First-principles data

Q: What does r2SCAN give for Al5Cu6 (No. 65)?
A: The root mean square Fermi velocity is 10.30 10⁵ m/s, the ωp,a is 6.88 eV, the plasma frequency along the b axis is 5.91 eV and the c-axis plasma frequency is 5.89 eV.